With DFT (r2SCAN), we obtain for a neutral sodium vacancy defect in RuLuNaH6 [F-43m] (simulation box of 36 atoms) a total spin moment per cell of 1 Bohr magnetons and a largest local magnetic moment (spin contribution) of 0.222 Bohr magnetons.
Calculations on Hg substituting for Al (5-fold site) in Al2SiO5 [Pnnm] (1 in 8) with DFT-PBEsol yield a total spin moment per cell of 1 Bohr magnetons and a largest local magnetic moment (spin contribution) of 0.268 Bohr magnetons.
Calculations on antimony on the calcium site in Lu2CaO4 [Cmcm] (substitution level 1/4) with DFT (r2SCAN) yield a total spin moment per cell of 1 Bohr magnetons and a largest local magnetic moment (spin contribution) of 0.174 Bohr magnetons.
With DFT-PBEsol, we obtain for Al substituting for Co in Ca2CoSi2O7 [P-421m] (1 in 4) a total spin moment per cell of 8 Bohr magnetons and a largest local magnetic moment (spin contribution) of 2.281 Bohr magnetons.
With DFT (r2SCAN), we obtain for iron on the manganese site (site 1 of 2) in Mn5MgO8 [I-4m2] (substitution level 1/10) (remark: not the ground state) a total spin moment per cell of 41.04 Bohr magnetons and a largest local magnetic moment (spin contribution) of 4.418 Bohr magnetons.
With DFT (LDA), we obtain for Fe substituting for B in zinc-blende BP [F-43m] (1 in 27) a total spin moment per cell of 1 Bohr magnetons and a largest local magnetic moment (spin contribution) of 0.565 Bohr magnetons.
Calculations on a neutral O vacancy in BaMnPtO6 [P312] (27-atom cell) with DFT (r2SCAN) yield a total spin moment per cell of 5 Bohr magnetons and a largest local magnetic moment (spin contribution) of 2.427 Bohr magnetons.
Calculations on hafnium on the platinum site (site 2 of 2) in Pt3VTe8 [P-3m1] (substitution level 1/9) with HSE06+D3(BJ) yield a total spin moment per cell of 5.25 Bohr magnetons and a largest local magnetic moment (spin contribution) of 2.078 Bohr magnetons.